First-principles data

compound & system & functional & remark & calculated mean energy of the lowest impurity band in the gap above the valence band edge [eV] & calculated bottom of the lowest impurity band in the gap, above the valence band edge [eV] & calculated maximum energy of the lowest defect band in the gap above the valence band edge [eV] & occupancy of the lowest in-gap impurity band [%] & Ti character of the lowest in-gap impurity band [%] & localization on the atoms neighbouring Ti of the lowest in-gap impurity band [%] \\
\hline
4H-SiC:Ti (P63mc, [Ti] = 1.3×10²¹ cm⁻³, 2.78% of C sites) & neutral dopant in a periodic supercell, quasi-cubic site with 4 Si neighbors, undoped r2SCAN lattice parameters, Cs site symmetry, without SOC & HSE06 on r2SCAN geometries & not checked against measurements & 1.03 & 0.98 & 1.18 & 100 & 44 & 26 \\